Computed values

ωB97M(2) with measured sublimation enthalpies gives the reaction W((CH3)3CN)2(N(CH3)2)2(g) + 4 N2H4(g) → W(s) + 12 HCN(g) + 17 H2(g) (remark: the same calculation in ωB97M-V missed its lab check) an enthalpy change of the reaction at 298 K of 15.44 eV.
CCSD(T) with measured sublimation enthalpies gives the reaction Ir(acac)(CO)2(g) + 1/2 CH3OH(g) → Ir(s) + Hacac(g) + 1/2 HCHO(g) + 2 CO(g) (Hacac: acetylacetone (enol), acac: acetylacetonate) an enthalpy change of the reaction at 298 K of 1.27 eV.